DFT results

compound, case, functional, remark, electron affinity [eV]
Si (111) surface, "6.3 Å slab, dangling bonds saturated with H", HSEsol, -, 3.30
TiCl3, ultrathin sheet, GGA-PBE, -, 5.13
Mo3Se5S, ultrathin sheet, WC, doubtful, 4.10
beta-GaInO3 (100) surface, slab thickness = 12.9 Å, HSE06@PBE, -, 4.78